Simulation summary

Compound; Symmetry; Theory; Relaxed volume difference with respect to the rev-vdW-DF2 value [%]
fcc palladium; -; RPBE; 5.2
fcc iridium; -; optB88-vdW; 1.7
CsCl-type ruthenium monosilicide; -; r2SCAN+rVV10; -2.3
hcp zinc; -; r2SCAN+rVV10; -5.5
B2 nickel monoaluminide; Pm-3m; r2SCAN+rVV10; -2.4
rhodium metal (Rh); Fm-3m; RPBE; 3.3